Computed values

an As vacancy near the interface of HfO2 on In-terminated InAs(001), 8.1 Å into the InAs from interface 1, the upper cation-terminated (001) face of InAs against HfO2, at a site bonded to 4 In by DFT (r2SCAN) (remark: one site in one model; shallow levels aren't counted) → equilibrium defect charge state across the full band gap of InAs 1 e